Simulation summary

monoclinic ZrO2 (P21/c), Al on Zr's site next to Sc on Zr's site, charge -1, spin 1/2, about C1 symmetry, nucleus: Zr with 7 O at 2.05 to 2.30 Å, 4.76 Å from the atom with the most spin
functional: HSE06
remark: this charge is never the stable one; the isotropic part lacks core polarization
b(⁹¹Zr) (axial hf coupling, A∥ = a + 2b): -0.46 MHz